According to rev-vdW-DF2, SiClF3 on Co/Si-terminated CoSi2(110) has a d(F–Si) in the adsorbate of 1.58 angstrom and a d(Si–Cl) in the adsorbate of 2.02 angstrom.